First-principles data

## CuAlS2(110)/Si(100) interface, lattice match 3
r2SCAN+rVV10 with HSE06 band edges results
valence offset (film less substrate): -1.15 eV
conduction offset (film less substrate): 0.873 eV

## Pm-3m ScPt(110) on Pm-3m FeCo(110)
r2SCAN+rVV10 results
work of separation: 3.44 J/m²
shortest distance across: 2.62 Å
contact potential: -1.32 eV

## P21/c TaON(100) on P21/m ZrS3(001)
r2SCAN+rVV10 results
work of separation: 0.308 J/m²
shortest distance across: 2.97 Å
interface dipole: 0.166 eV

## BaSn0.25Ti0.75O3/Ba0.5Sr0.5TiO3 on BaSn0.25Ti0.75O3(001)
a dielectric-dependent hybrid + SOC results
hole barrier from the first layer into the second: -0.312 eV
calculated first layer's gap: 3.47 eV
calculated second layer's gap: 3.17 eV

## In0.0625Al0.1875Ga0.75N/GaN heterojunction, coherently strained to (0001)-oriented GaN
HSE06 + SOC results
electron barrier from the first layer into the second: -0.0399 eV
calculated first layer's gap: 3.31 eV
calculated second layer's gap: 3.22 eV

## AgAlS2(101)/CaF2(110) interface, lattice match 2
r2SCAN+rVV10 with HSE06 band edges results
valence offset (film less substrate): 4.65 eV
conduction offset (film less substrate): -1.65 eV

## hexagonal MoTe2(0001)/BaTiF6(11-20) interface
r2SCAN+rVV10 results
work of separation: 0.213 J/m²
shortest distance across: 3.14 Å
interface dipole: -0.0320 eV

## FeCo(110)/cubic GaN(110) contact
r2SCAN+rVV10 with HSE06 band edges results
remark: this method failed a lab check: a barrier's change between two metals on one substrate
electron barrier: 0.992 eV
hole barrier: 2.01 eV

## SrTl(110)/NaMgF3(010) interface
r2SCAN+rVV10 results
remark: this method failed a lab check: work of separation
work of separation: 0.519 J/m²

## GaAs(110) contacted by PtSi
r²SCAN results
interface energy: 0.818 J/m²

## Cu2BaO2 [I4_1/amd, #141]
r²SCAN results
magnetic moment: 0.00 μB/atom

## MoS2/Mo0.25W0.75S2 van der Waals heterostructure
r2SCAN+rVV10 results
binding energy: 17.8 meV/Å²
spacing: 3.38 Å
interface dipole: 0.00591 eV

## PbO(100)/hexagonal MoS2(0001) interface
r2SCAN+rVV10 results
work of separation: 0.353 J/m²
shortest distance across: 3.61 Å
interface dipole: -0.337 eV

## SrH2(100)/ZnSnSb2(110) interface
r2SCAN+rVV10 with HSE06 band edges results
valence offset (film less substrate): -1.95 eV
conduction offset (film less substrate): 1.90 eV

## P21/c La2Si2O7(011) on Pna21 MgGeN2(010)
r2SCAN+rVV10 results
work of separation: 1.30 J/m²
shortest distance across: 1.98 Å
interface dipole: -2.68 eV

## HfO2(001) [Pbca]/Sc2O3(100) interface
r2SCAN+rVV10 results
work of separation: 2.10 J/m²
shortest distance across: 2.03 Å
interface dipole: 0.565 eV